Calculations on aqueous HF₂⁻-induced cleavage of Si-C in the low-k film cluster SiF₃-CH=CH₂ (as made or after a plasma) (3 extra explicit H2O, [etchant] = 1 M, associative pathway) with PBE0-D3(BJ)/SMD//B3LYP-D4 (remark: this method missed its lab check) yield a Gibbs energy barrier at 25 °C (largest rise from the reactants or any minimum reached first) of 84.4 kJ/mol and a log10 of the Eyring rate per bond in s⁻¹ (25 °C, 1 mol/L of etchant) of -2.0.